First-principles data

corundum (Al2O3), C_O–C_O complex, charge state 0, total spin 1, approximate point group C1 by PBEsol on HSE06 geometries (remark: such values missed their lab check; not corrected for spin contamination; values under 150 MHz may be the supercell's) => D_SS 7254 MHz, magnitude of the spin-spin contribution to the fine-structure parameter E 48 MHz
cubic diamond (C), Be_C, spin-3/2 center with charge +1 and near-T_d symmetry by hybrid DFT (HSE06) (remark: such values missed their lab check; not corrected for spin contamination; values under 150 MHz may be the supercell's) => D_SS 0.00 MHz, magnitude of the spin-spin contribution to the fine-structure parameter E 0.00 MHz
4H-SiC in P63mc, Mg on Si's site next to P on C's site, 4H polytype, charge +2, spin 3/2, on the quasi-cubic site of C and the quasi-cubic site of Si, about C3v symmetry by DD-PBE0 on HSE06 geometries (remark: such values missed their lab check; not corrected for spin contamination) => D_SS 510 MHz, magnitude of the spin-spin contribution to the fine-structure parameter E 0.00 MHz
β-Ga2O3, N_O–Zn_Ga complex, charge +2, spin 1, on the Ga site with 4 O at a mean 1.84 Å and the O site with 3 Ga at a mean 1.91 Å, about C1 symmetry by r2SCAN on HSE06 geometries (remark: such values missed their lab check; the ground state is unsure; not corrected for spin contamination) => D_SS 37050 MHz, magnitude of the spin-spin contribution to the fine-structure parameter E 167 MHz